{"formula": "Mg2AsI6Br(021)", "sg": "C2/m", "xc": "r2SCAN", "surface energy σ [J/m2]": 0.09}
{"formula": "theta-Al2Cu", "xc": "LDA", "enthalpy of formation [eV/atom]": -0.19, "expt.": "formation enthalpy -9.75 kcal/mol (298 K)"}
{"formula": "ordered CsHg0.5Cd0.5F3(211)", "sg": "Fm-3m", "xc": "PBEsol", "surface energy σ [J/m2]": 0.37}
{"formula": "rock-salt InAs", "sg": "Fm-3m", "case": "(311) surface", "xc": "r2SCAN", "electron work function [eV]": 4.75, "expt.": "InAs (F-43m): work function 5.07 eV"}
{"formula": "TiB12", "sg": "Fm-3m", "xc": "r2SCAN", "D_calc [g/cm³]": 2.98, "E_compound − E_competing phases [meV atom⁻¹]": 159, "E_coh [eV/atom]": 6.17, "electronic DOS g(E_F) [per eV per atom]": 0.13}
{"formula": "rock-salt SnS", "xc": "r2SCAN, with independent particles", "imaginary part of the film's refractive index at 365 nm": 3.42, "n_film(365 nm)": 2.36}
{"formula": "Mg2HgS3", "sg": "Fdd2", "xc": "r2SCAN", "shear modulus [GPa]": 19, "modulus of elasticity [GPa]": 51}
{"formula": "LiZn2InTe4", "sg": "Cmcm", "xc": "r2SCAN", "mean atomic volume [Å³ per atom]": 32.4}
{"formula": "BiGe3O8", "sg": "Immm", "xc": "r2SCAN", "D_calc [g/cm³]": 7.09, "E_compound − E_competing phases [meV atom⁻¹]": 198, "E_coh [eV/atom]": 4.48, "electronic DOS g(E_F) [per eV per atom]": 0.18}
{"formula": "InSn", "sg": "P4/mmm", "case": "(103) surface", "xc": "r2SCAN+rVV10", "surface energy σ [J/m2]": 0.56}
{"formula": "WErB4", "sg": "Cmmm", "xc": "r2SCAN", "enthalpy of formation [eV/atom]": -0.66}
{"formula": "VMg2O3", "sg": "P-3m1", "xc": "HSE06", "calculated minimum direct band gap [eV]": 3.48}
{"formula": "YZrB4", "sg": "P6/mmm", "case": "spin-orbit: if heavy", "xc": "phonons alone in r2SCAN, at 300 K", "phonon-limited electrical resistivity at 300 K (r2SCAN, including any spin-orbit correction) [μΩ cm]": 9.25, "r2SCAN electron mean free path at 300 K, including any spin-orbit correction [nm]": 15.4}
{"formula": "ordered CsBa0.25Sr0.75AsO3", "sg": "R3", "xc": "r2SCAN", "mean atomic volume [Å³ per atom]": 23.1}
{"formula": "Tl2O", "sg": "P-3m1", "xc": "HSE06", "calculated minimum direct band gap [eV]": 1.23}
{"formula": "SnRuNb", "sg": "F-43m", "xc": "r2SCAN", "D_calc [g/cm³]": 8.76, "E_compound − E_competing phases [meV atom⁻¹]": 145, "E_coh [eV/atom]": 5.52, "electronic DOS g(E_F) [per eV per atom]": 1.52}